{"compound": "GeBiSbTe4", "system": "ultrathin sheet, biaxial strain ε∥ = -1%", "method": "DFT-PBE", "mean distance to the nearest neighbour [Å]": 2.999, "height between the outermost atoms [Å]": 11.35, "shortest distance from Bi to its first shell of neighbours [Å]": 3.052, "longest distance from Bi to its first shell of neighbours [Å]": 3.267}
{"compound": "CuRuIrNi", "space_group": "F-43m", "method": "DFT-PBEsol", "volume [Å³ per atom]": 13}
{"compound": "BaCu2PBr", "space_group": "I4mm, no. 107", "method": "DFT-PBE", "formation energy [eV per atom]": -0.8}
{"compound": "Y2AlBN4", "space_group": "Cm", "system": "at 2.5 GPa", "method": "MACE-MPA-0 (machine-learned potential)", "volume [Å³ per atom]": 13}